Calculated properties

compound  case  method  remark  result
amorphous In-Zn oxide (In:Zn = 2:1)  In atom (neighbours O at 2.08, 2.14, 2.20, 2.28 and 2.30 Å; H at 1.91 Å; nearest metal Zn at 2.99 Å; 1.91 Å from the defect) at interstitial H (charge -1; as H on metal; nearest metals In at 1.9 Å, In at 2.0 Å, Zn at 2.9 Å, In at 3.1 Å and In at 3.1 Å)  LAK ΔSCF on r2SCAN geometries  not checked against measurements; a learned potential made the glass; usually not the lowest form at this charge; without the cell's charged background, about 0.2 eV higher per unit of positive charge  In 3d core-level binding energy shift relative to the In average in the defect-free film -0.14 eV
amorphous In-Zn oxide (In:Zn = 5:1)  metal atom (of those within 4 Å) whose 1s level changes most at an O vacancy (charge +2)  HSE06 ΔSCF on r2SCAN geometries  not checked against measurements; a learned potential made the glass; without the cell's charged background, about 0.2 eV higher per unit of positive charge; some sites aren't minima in HSE06; some sites include a lasting rearrangement of the glass  ΔEB(In 3d) relative to the In average in the defect-free film (mean of 28 sites where the atom is In) 0.36 eV; minimum In 3d core-level binding-energy shift over 28 In sites (relative to the In mean in the defect-free film) -0.12 eV; In 3d core-level shift (CLS) from the mean In 3d BE of the defect-free film, maximum across the 28 sites that are In 0.90 eV; avg. ΔBE(In 3d) (6 sites bonded to 4 O, vs. mean In BE of the defect-free film) 0.66 eV; avg. ΔBE(In 3d) (18 sites bonded to 5 O, vs. mean In BE of the defect-free film) 0.31 eV; avg. ΔBE(In 3d) (4 sites bonded to 6 O, vs. mean In BE of the defect-free film) 0.12 eV